At the r2SCAN+D3(BJ) level, a sheet of HfZr2S3Se3 [R3] (3 layers) shows an electron effective mass m* of 0.48 m₀.
At the PBEsol level, ScAsS4 [I-4] (remark: doubtful: it relaxed to a cell whose proportions differ from the given one's by over 8%) shows an electron effective mass m* of 1.95 m₀.
According to rVV10, HfPtS3Se [Pm] (remark: doubtful) has an electron effective mass m* of 0.45 m₀.
According to r2SCAN, ordered AlP0.4Sb0.6 [Imm2] has an electron effective mass m* of 0.37 m₀.
According to PBEsol, ordered Cd0.25Hg0.25Zn0.5S [Cm] has an electron effective mass m* of 0.10 m₀.
At the mBEEF level, Ba2Ca2SbBiS [I4mm] shows an electron effective mass m* of 0.25 m₀.
At the PBEsol level, Ga2GeSe [I-42d] shows an electron effective mass m* of 0.02 m₀.
At the PBEsol level, Cu4AlGa2BS8 [C2] (remark: doubtful: it relaxed to a cell whose proportions differ from the given one's by over 8%) shows an electron effective mass m* of 0.20 m₀.
According to TM, FrCuO2 (francium copper oxide) [Cmcm] (remark: doubtful) has an electron effective mass m* of 1.51 m₀.
At the r2SCAN level, the Nb-Fe-Ni-Sn compound Nb2FeNiSn2 [I-42d] shows an electron effective mass m* of 0.82 m₀.
At the PBEsol level, SrBaCdPbTe4 [P-1] (remark: doubtful) shows an electron effective mass m* of 0.22 m₀.
According to r2SCAN, CsLiCdTe2 [I-4m2] has an electron effective mass m* of 0.21 m₀.
At the EV93 level, CsMgTlTe2 (cesium magnesium thallium telluride) [C2/m] shows an electron effective mass m* of 0.67 m₀.
At the PBEsol level, CaTiPbO5 (calcium titanium lead oxide) [P-1] shows an electron effective mass m* of 0.43 m₀.
According to r2SCAN, La3Li3Sb4 (lanthanum lithium antimonide) [I-43d] has an electron effective mass m* of 0.36 m₀.
According to HSE06, CsVN2 (cesium vanadium nitride) [Fd-3m] has an electron effective mass m* of 0.28 m₀.
According to MS1, Sr2SO5 [C2] has an electron effective mass m* of 1.44 m₀.
According to r2SCAN, InAlGa4PAs5 [Cm] has an electron effective mass m* of 0.07 m₀.
At the sX-LDA level, Ba2HfS2Se2 [I4/mmm] shows an electron effective mass m* of 0.26 m₀.
According to r2SCAN, Cd2Si2Sb3As [C2] has an electron effective mass m* of 0.05 m₀.
Measurements on C (diamond, Fd-3m) find an electron mass of 0.386 m_e (single crystal, conductivity, time-resolved cyclotron resonance). At the r2SCAN level, hexagonal diamond (carbon) shows an electron effective mass m* of 0.37 m₀.
According to r2SCAN, Cd4As7P [P1] has an electron effective mass m* of 0.22 m₀.
At the r2SCAN level, Ga4AlP3As2 [F222] shows an electron effective mass m* of 0.31 m₀.
At the r2SCAN level, BeZnSnGeP4 [I-4] (remark: doubtful) shows an electron effective mass m* of 0.26 m₀.
At the PBEsol level, Rb2LiAs (rubidium lithium arsenide) [Cmcm] shows an electron effective mass m* of 0.15 m₀.
According to HSE12, a 2D form of O3-nickel(IV) oxide (1 layer thick) has an electron effective mass m* of 0.82 m₀.
According to PBEsol, ordered BaS0.25Se0.75 [R-3m] has an electron effective mass m* of 0.40 m₀.
According to rev-vdW-DF2, Sr4SeSI4 [C2/m] (remark: doubtful) has an electron effective mass m* of 0.59 m₀.
According to r2SCAN+D3(BJ), a sheet of W2Mo3S9Se [Cm] (2 layers) has an electron effective mass m* of 0.41 m₀.
At the r2SCAN level, Ca2MgAsSb [Cmc21] shows an electron effective mass m* of 0.33 m₀.
According to HSE06, ordered Rb0.5K2.5As [P3m1] has an electron effective mass m* of 0.14 m₀.
According to r2SCAN+D4, InSiTe3 [P-31m] has an electron effective mass m* of 0.29 m₀.